First-principles data

- tetragonal Ru₂NiCuAl₂ (P4mm), neutral Ru vacancy (next to 8 Al, 1 Ni and 5 Ru), 24-site supercell, all Δμ = 0 relative to the elemental phases: r²SCAN E_f 1.4 eV
- rhombohedral Ba₂Pd₆GeAs (R3̄m), neutral Ba vacancy, 30-site supercell, all Δμ = 0 relative to the elemental phases: r²SCAN (remark: doubtful) E_f 3.7 eV
- triclinic Sc₅SbTe₅ (P1̄), neutral Sb-on-Te antisite defect (site 2 of 3), 33-site supercell, all Δμ = 0 relative to the elemental phases: MACE-MPA-0 (machine-learned potential) E_f 0.7 eV
- cubic Rb₂ReCl₆ (Fm3̄m), neutral Re vacancy, 36-site supercell, all Δμ = 0 relative to the elemental phases: HSE06 (remark: not the ground state; doubtful: it includes the strain energy of another functional's geometry) E_f 9.6 eV
- tetragonal TiNbCo₄Al₂ (P4̄m2), neutral Nb vacancy, 32-site supercell, all Δμ = 0 relative to the elemental phases: LDA (remark: doubtful: it includes the strain energy of another functional's geometry) E_f 1.7 eV
- orthorhombic Mg₂Rh₃In (Cmmm), neutral In vacancy, 54-site supercell, all Δμ = 0 relative to the elemental phases: OFR2 (remark: doubtful: it includes the strain energy of another functional's geometry) E_f 4.0 eV
- SrCoSi (P4/nmm), neutral N interstitial, 24-atom cell, from the pure elements: HSE06 (remark: doubtful: it includes the strain energy of another functional's geometry) E_f -1.2 eV
- rhombohedral Cr₃GaTiSe₈ (R3m), neutral native Se interstitial, 26-site supercell, all Δμ = 0 relative to the elemental phases: MACE-MPA-0 (machine-learned potential) E_f 1.8 eV